DFT results

Cs2PtBi2 [Cmcm] by HSE → calculated electronic band gap 0.96 eV
Hf3Zr3VBi2 [P-62m] by SOGGA → calculated electronic band gap 0.00 eV